First-principles data

Crystal; Symmetry; Method; Mean atomic volume [A^3/atom]
ordered InP0.4As0.6; R3m; r2SCAN meta-GGA; 27.4